With DD-RSH-CAM, we obtain for Bi replacing Al in CuAu-ordered Ga0.5Al0.5As [P-4m2] (alloy with ordered site occupancies) a closest bismuth–arsenic distance, charge state +2 of 2.66 angstrom and a Bi dopant offset from the lattice site at q = +2 of 0.02 angstrom. With DD-RSH-CAM, we obtain for Bi replacing Al in zinc-blende aluminum arsenide [F-43m] a closest bismuth–arsenic distance, charge state +2 of 2.68 angstrom, a Bi dopant offset from the lattice site at q = +2 of 0.11 angstrom, a closest bismuth–arsenic distance, charge state +1 of 2.72 angstrom, a Bi dopant offset from the lattice site at q = +1 of 0.03 angstrom, a closest bismuth–arsenic distance, charge state 0 of 2.74 angstrom and a Bi dopant offset from the lattice site at q = 0 of 0.19 angstrom.